Computed values

| Crystal | Space group | Method | Result |
|---|---|---|---|
| tetragonal Na2BaBiH | P4/mmm | r²SCAN+rVV10 | nearest neighbours (Na–H) 2.51 Å; nearest neighbours (Ba–H) 2.70 Å; nearest neighbours (Ba–Bi) 3.55 Å |
| orthorhombic TlBaBr3 | Cmcm | r²SCAN+rVV10 | nearest neighbours (Ba–Br) 3.16 Å; nearest neighbours (Tl–Br) 3.25 Å |
| orthorhombic MnNp3N6 | Cmc2_1 | r2SCAN meta-GGA | nearest neighbours (Mn–N) 1.76 Å; nearest neighbours (Np–N) 2.21 Å |
| monoclinic C10H16Cl3N5Os | C2/c | r²SCAN+rVV10 | nearest neighbours (N–H) 1.01 Å; nearest neighbours (C–H) 1.08 Å; nearest neighbours (C–N) 1.34 Å; nearest neighbours (Os–N) 1.64 Å; nearest neighbours (Os–Cl) 2.37 Å |
| monoclinic iron monosilicide (FeSi) | P2_1/c | r2SCAN meta-GGA | nearest neighbours (Fe–Si) 2.31 Å |
| monoclinic Hf4AuSi4 | C2/m | r2SCAN meta-GGA | nearest neighbours (Si–Si) 2.37 Å; nearest neighbours (Au–Si) 2.49 Å; nearest neighbours (Hf–Si) 2.68 Å |
| monoclinic C3H6N10O2 | Pc | r²SCAN+rVV10 | nearest neighbours (H–N) 1.01 Å; nearest neighbours (N–N) 1.13 Å; nearest neighbours (O–N) 1.24 Å; nearest neighbours (C–N) 1.33 Å |
| monoclinic C14H14Br2NbO4 | C2/c | r²SCAN+rVV10 | nearest neighbours (H–C) 1.08 Å; nearest neighbours (C–O) 1.21 Å; nearest neighbours (C–C) 1.41 Å; nearest neighbours (Nb–C) 2.37 Å; nearest neighbours (Nb–Br) 2.62 Å |
| trigonal Cu6Br5Cl | P3m1 | r²SCAN+rVV10 | nearest neighbours (Cu–Cl) 2.31 Å; nearest neighbours (Cu–Br) 2.46 Å |
| triclinic Fe17O18 | P-1 | r²SCAN+U | nearest neighbours (Fe–O) 1.99 Å |
| monoclinic Zr5Mn | C2/m | r2SCAN meta-GGA | nearest neighbours (Zr–Mn) 2.85 Å; nearest neighbours (Zr–Zr) 3.01 Å |
| Rh4CuAl5 | P4/mmm | r2SCAN meta-GGA | nearest neighbours (Cu–Al) 2.57 Å; nearest neighbours (Rh–Al) 2.57 Å |
| trigonal GdYO2Se | P3m1 | r2SCAN meta-GGA | nearest neighbours (Y–O) 2.27 Å; nearest neighbours (Gd–O) 2.31 Å; nearest neighbours (Y–Se) 2.98 Å |
| MoMn2PtN | P4/mmm | r2SCAN meta-GGA | nearest neighbours (Mn–N) 1.99 Å; nearest neighbours (Mo–N) 2.04 Å; nearest neighbours (Mo–Pt) 2.81 Å |
| tetragonal LaYPt4Ge4 | P4mm | r2SCAN meta-GGA | nearest neighbours (Pt–Ge) 2.42 Å; nearest neighbours (Y–Ge) 3.26 Å; nearest neighbours (La–Ge) 3.30 Å |
| BaRh4Bi12 | Im-3 | r²SCAN+rVV10 | nearest neighbours (Rh–Bi) 2.73 Å; nearest neighbours (Ba–Bi) 3.66 Å |
| LiPb2RhO6 | P21/c | r2SCAN meta-GGA | nearest neighbours (Rh–O) 1.98 Å; nearest neighbours (Li–O) 2.02 Å; nearest neighbours (Pb–O) 2.21 Å |
| Ca4Ti3SnSi4O20 | P-1 | r2SCAN meta-GGA | nearest neighbours (Si–O) 1.63 Å; nearest neighbours (Ti–O) 1.85 Å; nearest neighbours (Sn–O) 1.97 Å; nearest neighbours (Ca–O) 2.24 Å |
| orthorhombic ScNiRhPt | Pmmm | r2SCAN meta-GGA | nearest neighbours (Ni–Pt) 2.69 Å; nearest neighbours (Sc–Rh) 2.69 Å |
| monoclinic SrCdInBr5 | C2/c | r²SCAN+rVV10 | nearest neighbours (Cd–Br) 2.61 Å; nearest neighbours (Sr–Br) 2.94 Å; nearest neighbours (In–Br) 3.06 Å |
| monoclinic MnNi6Zn3 | P2_1/m | r2SCAN meta-GGA | nearest neighbours (Ni–Zn) 2.44 Å; nearest neighbours (Ni–Ni) 2.46 Å; nearest neighbours (Mn–Ni) 2.47 Å |
| rhombohedral caesium dichloroiodide (CsICl2) | R-3m | r²SCAN+rVV10 | nearest neighbours (I–Cl) 2.55 Å; nearest neighbours (Cs–Cl) 3.58 Å |
| Ca2Zn3Bi4 | Cmce | r²SCAN+rVV10 | nearest neighbours (Zn–Bi) 2.75 Å; nearest neighbours (Ca–Bi) 3.30 Å |
| AgBiCuF6 | C2/c | r2SCAN meta-GGA | nearest neighbours (Cu–F) 1.88 Å; nearest neighbours (Bi–F) 2.19 Å; nearest neighbours (Ag–F) 2.37 Å |
| orthorhombic Ta2FeB2 | Immm | r2SCAN meta-GGA | nearest neighbours (B–B) 1.83 Å; nearest neighbours (Fe–B) 2.19 Å; nearest neighbours (Ta–B) 2.40 Å |
| rhombohedral CdZnO2 | R3m | r2SCAN meta-GGA | nearest neighbours (Zn–O) 1.93 Å; nearest neighbours (Cd–O) 2.16 Å |
| tetragonal SrNiAuP | P4/nmm | r2SCAN meta-GGA | nearest neighbours (Ni–P) 2.25 Å; nearest neighbours (Au–Au) 2.74 Å; nearest neighbours (Sr–P) 3.14 Å |
| monoclinic Fe2Rh5Pt5 | C2/m | r2SCAN meta-GGA | nearest neighbours (Fe–Rh) 2.66 Å; nearest neighbours (Rh–Pt) 2.66 Å; nearest neighbours (Pt–Pt) 2.68 Å; nearest neighbours (Rh–Rh) 2.68 Å |
| rhombohedral Sr2TeS | R-3m | r²SCAN+rVV10 | nearest neighbours (Sr–S) 3.07 Å; nearest neighbours (Sr–Te) 3.27 Å |
| orthorhombic Zr2AuC | Cmcm | r2SCAN meta-GGA | nearest neighbours (Zr–C) 2.29 Å; nearest neighbours (Au–Au) 2.81 Å |
| orthorhombic WCrNiIr | Pmmm | r2SCAN meta-GGA | nearest neighbours (Ni–Ir) 2.61 Å; nearest neighbours (W–Cr) 2.61 Å |
| triclinic Ag2SbTe2 | P-1 | r²SCAN+rVV10 | nearest neighbours (Ag–Te) 2.74 Å; nearest neighbours (Sb–Te) 2.82 Å; nearest neighbours (Ag–Ag) 2.85 Å |